Calculations on Al3GaAs4 (Cm) with SCAN (remark: doubtful: it includes the strain energy of another functional's geometry) yield an enthalpy of mixing ΔH_mix from the P63mc end members GaAs and AlAs of 2.484 meV per atom.

Calculations on AlGaAs2 (aluminum gallium arsenide) (Cm) with GFN1-xTB (tight binding) yield an enthalpy of mixing ΔH_mix from the P63mc end members GaAs and AlAs of -27.9 meV per atom.

Calculations on AlGa3As4 (Cm) with GFN1-xTB (tight binding) yield an enthalpy of mixing ΔH_mix from the P63mc end members GaAs and AlAs of -20.09 meV per atom.